First-principles data

hybrid DFT (HSE06) run on orthorhombic YF3 in Pnma, interstitial Ar, with the pure elements as reservoirs (remark: a lower state may be missing; not checked against measurements) finished: formation energy with Fermi level in mid gap = 5.42 eV, most stable charge with Fermi level in mid gap = 0.00 e, formation energy with Fermi level at valence band top (charge 0) = 5.42 eV, formation energy with Fermi level at valence band top (charge -2) = 23.52 eV, formation energy with Fermi level at valence band top (charge -4) = 43.02 eV
LC-ωPBE-D3(BJ)/SMD//B3LYP-D4 run on aqueous cleavage of the Si-Si bond of Si(OH)F-Si on an edge of a ten-atom silicon cage capped with H, as on a (100) face (a cluster model of silicon), by OH⁻ with N(CH3)4⁺, 3 further explicit waters, etchant at 1 mol/L, its parts already together, associative path (remark: this method missed its lab check) finished: Gibbs energy of the product complex relative to the separated reactants (25 °C) = -107.8 kJ/mol
HSE06 on r²SCAN geometries run on 4H-SiC (P63mc) with V on 1.56% of the Si sites (7.6×10²⁰ cm⁻³), periodic array of neutral dopants, site beside 4 C (quasi-cubic), at the undoped r2SCAN lattice, site symmetry m, no spin-orbit coupling (remark: not checked against measurements; another form is close in energy, and other methods may prefer it) finished: shift on doping of the lowest level into which the conduction band edge splits (majority spin) = -0.156 eV, spectral weight of the lowest level into which the conduction band edge splits (majority spin) = 31 %, shift on doping of the second-lowest level into which the conduction band edge splits (majority spin) = -0.038 eV, spectral weight of the second-lowest level into which the conduction band edge splits (majority spin) = 29 %, shift on doping of the third-lowest level into which the conduction band edge splits (majority spin) = 0.065 eV, spectral weight of the third-lowest level into which the conduction band edge splits (majority spin) = 31 %
HSE06 on r²SCAN+rVV10 geometries run on Se-substituted tetragonal Hf0.5Zr0.5O2 (P42/nmc) with Se on 6.25% of the anion sites, stress-free, one quasi-random Hf16Zr16O60Se4 cell (remark: not checked against measurements; the tetragonal cell is distorted, and is tetragonal only on average) finished: highest filled level relative to the polar Pca21 phase's (aligned at the anions) = 0.11 eV, lowest empty level relative to the polar Pca21 phase's (aligned at the anions) = 0.09 eV